First-principles data

At the PET-OMat-S (machine-learned potential) level, a neutral Bi vacancy in LaTl2BiSe4 in P2/m (32-atom cell, from the pure elements) shows a ΔE$_{f}$ of 2.76 eV.